{"compound": "Ag2InSnTe4", "space_group": "I-42m", "system": "Bi_{Ag} center, substitution level 1/8", "method": "r2SCAN", "a [Å]": 6.707, "c-axis length [Å]": 12.98, "avg. dopant–NN distance (4 neighbors) [Å]": 3.048, "relative change in volume per atom [%]": 3.815}
{"compound": "TiCoAl", "space_group": "Cmcm", "system": "(0 0 1) face, slab thickness = 8.0 Å", "method": "HSE12s", "density of states N(E) averaged over approximately E_F ± 0.2 eV [states/eV per atom]": 0.575}
{"compound": "CaMg6La", "space_group": "P-6m2", "system": "neutral Mg_{La} center, 48-atom host supercell", "method": "LDA", "density of states N(E) averaged over approximately E_F ± 0.4 eV [states/eV per atom]": 0.668}
{"compound": "Na2CdSTe", "space_group": "P3m1", "system": "(11-20) face, slab thickness = 6.8 Å", "method": "HSE06", "computed VBM–CBM gap [eV]": 2.5}
{"compound": "Tl2ZnSnSe4", "space_group": "I-42m", "system": "(100) surface, 8.0 Å film", "method": "HSE06", "E_surf [J/m^2]": 0.1}
{"compound": "CdHg4Se2Te3", "space_group": "I-4m2", "system": "(1 0 0) face, slab thickness = 9.0 Å", "method": "r2SCAN+D4", "remark": "doubtful: it includes the strain energy of another functional's geometry", "E_surf [J/m^2]": 0.2}
{"compound": "Ba3Sr3Ca8", "space_group": "P-1", "system": "neutral Ba_{Ca} center (next to 4 Ba, 6 Ca and 2 Sr), relative to the pure elements, supercell of 28 atoms", "method": "PET-OMAD-S (machine-learned potential)", "defect formation enthalpy ΔH_f [eV]": 0.1}
{"compound": "Ta2Nb4As3P3", "space_group": "P1", "system": "Hf_{Nb} center (site 3 of 4), substitution level 1/16", "method": "BLYP", "remark": "doubtful: it includes the strain energy of another functional's geometry", "substitution energy E_sub [eV]": -0.5}
{"compound": "Ca3Pt8In", "space_group": "R3m", "system": "Sn_{In} center, substitution level 1/4", "method": "optB88-vdW", "remark": "doubtful: it includes the strain energy of another functional's geometry", "substitution energy E_sub [eV]": 0.7}
{"compound": "YPt5Al2", "space_group": "I4/mmm", "system": "(1 0 0) face, slab thickness = 6.1 Å", "method": "PBEsol", "remark": "doubtful", "density of states N(E) averaged over approximately E_F ± 0.2 eV [states/eV per atom]": 0.362}
{"compound": "KGaTe2", "space_group": "C2/m", "method": "PET-MAD-S 1.6 (machine-learned potential)", "mean atomic volume [A^3/atom]": 31}
{"compound": "Mn4CuS8", "space_group": "F-43m", "system": "(001) surface, 13.8 Å film", "method": "PBEsol", "remark": "not the ground state; doubtful", "net magnetic moment μ [Bohr magnetons per atom]": 0.2}